| Crystal | Symmetry | System | Functional | Result |
|---|---|---|---|---|
| MnGaGe | I4/mmm | (001) surface plane, 5.7 Å thick | PBEsol | surface energy 1.3 J/m² |
| CdZn4SeTe4 | Imm2 | - | Stillinger-Weber (force field) | bulk modulus 54 GPa |